## 3C-SiC, Ge_Si
DFT (r2SCAN) results
Bader charge of the Ge atom (defect charge 0): 1.52 e